Computed values

With HSE06, we obtain for a random alloy of Ga1.5Y0.5O3 (C2/m) (remark: The cell didn't keep the structure that is given, since its atoms lie 0.33 Å (rms) from their sites, so its values are those of a distorted form) a theoretical band gap with spin-orbit coupling of 4.19 eV.
Calculations on a randomly mixed alloy of CuSc₀.₁Ga₀.₉O₂ (R-3m) with HSE06 yield a theoretical band gap with spin-orbit coupling of 2.55 eV, a least direct gap at the points calculated of 3.97 eV and a theoretical gap bowing of 0.61 eV.